DFT results

r2SCAN+rVV10 run on amorphous SiO2 with 1.4 free OH per nm², ligand transfer O* + Hacac → O-H* + acac*, which hands acac to a top Si atom (originally bonded to 4 O), 1.45 nm² cell (remark: not checked against measurements; a higher saddle may lie on the way; a lower path may exist; one patch of a glass that a learned potential made; the barrier may be largely the molecule's release from another site; the site is in a strained three-membered ring; the surface is metastable, as it has a lower form) finished: activation energy from the adsorbed state = 1.74 eV, E_TS − E_separated reactants = 0.08 eV, reverse activation energy = 1.30 eV